## tetragonal TiAl3 (I4/mmm, No. 139), Br bound to the Al vacancy, the lowest of the inequivalent Al sites, Br next to 4 Ti and 8 Al
RPBE on rescaled r²SCAN geometries results
remark: not checked against measurements
binding energy of interstitial Br to the vacancy (positive if they attract, without zero-point energy): 4.81 eV
binding energy of interstitial Br to the vacancy (positive if they attract, with zero-point energy from r2SCAN): 4.80 eV

## orthorhombic MoN (Pnma, No. 62), Br bound to the N vacancy, Br next to 6 Mo and 8 N
r2SCAN results
remark: not checked against measurements; the small cell strains the interstitial, raising its energy
binding energy of interstitial Br to the vacancy (positive if they attract, without zero-point energy): 4.06 eV
binding energy of interstitial Br to the vacancy (positive if they attract, with zero-point energy): 4.05 eV